Simulation summary

Crystal	Functional	Mo-C bond length in the transition state (breaking bond) [Å]	Absolute value of the transition-state imaginary frequency, frozen slab [cm-1]	net adsorbate charge at the transition state from Bader analysis [e]	Zero-point energy correction to the forward activation energy [eV]
MoO(CH₂CHCH₂)(a) → MoO(a) + CH₂CHCH₂(a) on the molybdenum (321) surface	rev-vdW-DF2	3.21	222	-1.68	-0.05